First-principles data

r²SCAN+rVV10 predicts that the (11-20) Pt4Ge3SiTe4 surface (R3, rhombohedral) (remark: may be polar) has a surface formation energy of 1.30 J/m².

r2SCAN meta-GGA gives the (211) surface of Ce3N4 (I-43d) a surface formation energy of 1.16 J/m².

r2SCAN meta-GGA predicts that the (101) AgZnAuSiTe4 surface (I-4, tetragonal) has a surface formation energy of 0.25 J/m².

r²SCAN+rVV10 predicts that the (110) facet of aluminum nitride (AlN) (F-43m, cubic) has a surface formation energy of 2.72 J/m².

r2SCAN meta-GGA predicts that the (11-1) Ba3Al6Si2O16 surface (P1, triclinic) has a surface formation energy of 1.23 J/m².

r2SCAN meta-GGA gives the (110) surface of WMo2Tc3Al (P4/mmm) a surface formation energy of 2.85 J/m².

r2SCAN meta-GGA gives the (10-1) facet of zirconium aluminum silicide (Zr2Al5Si) (C2/m, monoclinic) a surface formation energy of 1.62 J/m².

r2SCAN meta-GGA predicts that the (0001) surface of LiMg3SnB4H (P3m1) has a surface formation energy of 0.53 J/m².

r²SCAN+rVV10 gives the (001) Be2B3C2N7 surface (P1, triclinic) a surface formation energy of 0.21 J/m².

In experiments on Al2O3 (phase not stated), the mean surface energy is 0.905 J/m² (polycrystal). r2SCAN meta-GGA predicts that the (111) CaIrO3-type Al2O3 surface (remark: perhaps lowered by a distortion) has a surface formation energy of 0.79 J/m².

r2SCAN meta-GGA predicts that the (01-18) CaLa3Al6Th4Si6O10 surface (R3m, rhombohedral) has a surface formation energy of 0.96 J/m².

r2SCAN meta-GGA gives the (310) facet of platinum lead antimonide (Pt3Pb2Sb) (Cmcm, orthorhombic) a surface formation energy of 0.67 J/m².

r2SCAN meta-GGA predicts that the (401) facet of platinum tin oxide (Pt2SnO6) (C2/m, monoclinic) has a surface formation energy of 0.49 J/m².

r²SCAN+U gives the (110) Cd3Ge3Mo2O12 surface (Ia-3d, cubic) a surface formation energy of 1.17 J/m².

r2SCAN meta-GGA gives the (311) intermetallic VWTc2 surface (Fm-3m, cubic) a surface formation energy of 3.33 J/m².

r²SCAN+rVV10 predicts that the (02-21) LiLa3Y3Al3Te2Se12 surface (P3, trigonal) has a surface formation energy of 0.65 J/m².

r2SCAN meta-GGA predicts that the (210) surface of LiCo2Si (Fm-3m) (no spin) has a surface formation energy of 2.44 J/m².

r2SCAN meta-GGA gives the (01-15) intermetallic Co7Pt6 surface (R-3m, rhombohedral) a surface formation energy of 2.06 J/m².

r²SCAN+rVV10 predicts that the (110) Cu2MgGeTe4 surface (I-42m, tetragonal) (remark: may be polar) has a surface formation energy of 0.55 J/m².

r2SCAN meta-GGA predicts that the (100) chalcopyrite CdGeP2 surface (I-42d, tetragonal) has a surface formation energy of 0.82 J/m².

r2SCAN meta-GGA predicts that the (100) surface of SnGeSi2 (I-42d) has a surface formation energy of 1.06 J/m².

r2SCAN meta-GGA gives the (2-32) surface of Mg2TiO3 (P-1) a surface formation energy of 1.24 J/m².

r2SCAN meta-GGA gives the (100) surface of HfMo2 (Fd-3m) a surface formation energy of 2.94 J/m².

r2SCAN meta-GGA gives the (11-23) facet of zinc thorium fluoride (ZnThF6) (R-3m, rhombohedral) (remark: perhaps lowered by a distortion) a surface formation energy of 0.42 J/m².

r2SCAN meta-GGA gives the (01-12) wurtsalt ZnZrN2 surface a surface formation energy of 1.42 J/m².

r2SCAN meta-GGA gives the (11-20) MgSi10C10 surface (R3m, rhombohedral) a surface formation energy of 3.02 J/m².

r2SCAN meta-GGA predicts that the (10-11) ordered MnGe0.25Si0.75 surface (R3, rhombohedral) has a surface formation energy of 1.58 J/m².

r2SCAN meta-GGA gives the (100) Ag2BeGeS4 surface (I-4, tetragonal) a surface formation energy of 0.60 J/m².

r²SCAN+U predicts that the (100) trirutile-type NiTa2O6 surface has a surface formation energy of 1.34 J/m².

r2SCAN meta-GGA gives the (10-1) surface of SrGd2ThAs4 (P2/c) a surface formation energy of 0.67 J/m².

r2SCAN meta-GGA gives the (101) surface of Zr5Pt2Au3In3Sn2 (Imm2) a surface formation energy of 1.53 J/m².

r2SCAN meta-GGA predicts that the (331) surface of C15 HfCo2 (Fd-3m) has a surface formation energy of 2.57 J/m².